| crystal | space group | method | result |
|---|---|---|---|
| Ga2Mg2N4Sr | Cm | DFT-r2SCAN | mean Bader effective charge Q_B of Sr 1.50 e; mean Bader effective charge Q_B of Mg 1.68 e; mean Bader effective charge Q_B of Ga 1.54 e; mean Bader effective charge Q_B of N -1.98 e |
| GdO8RbSe2 | C2/m | DFT-r2SCAN | mean Bader effective charge Q_B of Rb 0.92 e; mean Bader effective charge Q_B of Gd 2.31 e; mean Bader effective charge Q_B of Se 3.01 e; mean Bader effective charge Q_B of O -1.16 e |
| C24H16F4N2O4 | P-1 | r2SCAN+rVV10 | mean Bader effective charge Q_B of C 0.33 e; mean Bader effective charge Q_B of H 0.16 e; mean Bader effective charge Q_B of O -1.24 e; mean Bader effective charge Q_B of N -1.34 e; mean Bader effective charge Q_B of F -0.68 e |
| Mn5Nb4W | P4/mmm | DFT-r2SCAN | mean Bader effective charge Q_B of Nb 0.76 e; mean Bader effective charge Q_B of W 0.03 e; mean Bader effective charge Q_B of Mn -0.61 e |
| CaLaCuS3 | Pnma | DFT-r2SCAN | mean Bader effective charge Q_B of Ca 1.54 e; mean Bader effective charge Q_B of La 1.88 e; mean Bader effective charge Q_B of Cu 0.45 e; mean Bader effective charge Q_B of S -1.29 e |
| Ag5Br6 | C2/m | r2SCAN+rVV10 | mean Bader effective charge Q_B of Ag 0.56 e; mean Bader effective charge Q_B of Br -0.47 e |
| Br9Ce2Na4 | P-3c1 | r2SCAN+U | mean Bader effective charge Q_B of Na 0.88 e; mean Bader effective charge Q_B of Ce 1.80 e; mean Bader effective charge Q_B of Br -0.79 e |
| F12OsRb6 | R-3 | DFT-r2SCAN | mean Bader effective charge Q_B of Rb 0.91 e; mean Bader effective charge Q_B of Os 2.76 e; mean Bader effective charge Q_B of F -0.69 e |
| Ba6MgSr2 | C2/m | DFT-r2SCAN | mean Bader effective charge Q_B of Ba 0.21 e; mean Bader effective charge Q_B of Sr 0.31 e; mean Bader effective charge Q_B of Mg -1.67 e |
| BNi6Sn2 | Fm-3m | DFT-r2SCAN | mean Bader effective charge Q_B of Ni -0.15 e; mean Bader effective charge Q_B of Sn 0.55 e; mean Bader effective charge Q_B of B -0.21 e |
| SnTiZr | I4/mmm | DFT-r2SCAN | mean Bader effective charge Q_B of Zr 1.22 e; mean Bader effective charge Q_B of Ti 0.72 e; mean Bader effective charge Q_B of Sn -1.94 e |
| K2ZnSiTe4 | I-42m | r2SCAN+rVV10 | mean Bader effective charge Q_B of K 0.79 e; mean Bader effective charge Q_B of Zn 0.61 e; mean Bader effective charge Q_B of Si 0.86 e; mean Bader effective charge Q_B of Te -0.76 e |
| CuPtAsS2 | Cmc21 | DFT-r2SCAN | mean Bader effective charge Q_B of Cu 0.57 e; mean Bader effective charge Q_B of Pt 0.05 e; mean Bader effective charge Q_B of As 0.54 e; mean Bader effective charge Q_B of S -0.58 e |
| CdSb2Se4 | C2/m | r2SCAN+rVV10 | mean Bader effective charge Q_B of Cd 0.88 e; mean Bader effective charge Q_B of Sb 1.01 e; mean Bader effective charge Q_B of Se -0.73 e |
| Br6Cl2GePb3 | C2/m | r2SCAN+rVV10 | mean Bader effective charge Q_B of Pb 1.26 e; mean Bader effective charge Q_B of Ge 1.02 e; mean Bader effective charge Q_B of Br -0.57 e; mean Bader effective charge Q_B of Cl -0.68 e |
| Pd3AgBi | P21/m | DFT-r2SCAN | mean Bader effective charge Q_B of Pd -0.22 e; mean Bader effective charge Q_B of Ag 0.08 e; mean Bader effective charge Q_B of Bi 0.59 e |